DFT results

compound; symmetry; system; functional; remark; result; experimental value
ordered Ga₁.₅Al₀.₅O₃; R3; V(Al) (q = 0), 40-atom supercell; DFT (PBEsol); -; "net spin magnetization integrated over the cell 3 μB; largest on-site spin moment 0.335 μB"; -
ordered Ta₀.₅Nb₀.₅(010); Cmme; thickness t = 4.7 Å; DFT (PBE); -; electronic DOS in a window of about ±0.2 eV centered on the Fermi energy 1.424 states/eV per atom; -
W₂MoSi₆(001); C222; thickness t = 13.3 Å; SevenNet-l3i5 (machine-learned potential); -; surface formation energy 1.36 J/m2; -
ordered ZnSe₀.₅Te₀.₅; P2; -; MACE-MPA-0 (machine-learned potential); -; "Voigt–Reuss–Hill shear modulus 26.63 GPa; Young's modulus (Voigt–Reuss–Hill average) 69.34 GPa; polycrystalline Poisson's ratio ν (Hill average) 0.302; vL (polycrystal) 4.010 km s⁻¹; polycrystalline transverse sound velocity 2.136 km s⁻¹; Debye temperature ΘD from the average sound velocity 246.4 K"; -
TiVSi₄(110); F222; thickness t = 4.0 Å; DFT (PBEsol); -; electronic DOS in a window of about ±0.2 eV centered on the Fermi energy 0.670 states/eV per atom; -
ordered Sc₀.₅In₀.₅N(110); P4/mmm; thickness t = 9.0 Å; DFT (LDA); -; IP 4.10 eV; -
WGeSi; I4mm; Sb(Ge), substituted fraction x = 1/9; AM05; -; electronic DOS in a window of about ±0.4 eV centered on the Fermi energy 0.198 states/eV per atom; -
C14 Laves phase Be₂Cr(101̄0); -; thickness t = 3.6 Å; vdW-DF-cx; doubtful; work function φ 4.63 eV; -
ordered Ga₀.₅Al₀.₅P(100); P4̄m2; thickness t = 5.8 Å; DFT (PBEsol); -; IP 5.60 eV; -
SrSnP; P4/nmm; -; RPBE+D3; -; electronic DOS in a window of about ±0.2 eV centered on the Fermi energy 0.263 states/eV per atom; -
C40 CrSi2; P6222; (0001) surface, 8.4 Å film; AM05; doubtful; work function φ 4.14 eV; CrSi2 (P6222): work function 3.9 eV (approximate mid-value of reported values)
ZnSiSe₃(112̄0); R3c; thickness t = 9.7 Å; DFT (LDA); doubtful: the cells may differ in a second way, such as a distortion that only some of them made, so their differences needn't come from the stated change; IP 5.59 eV; -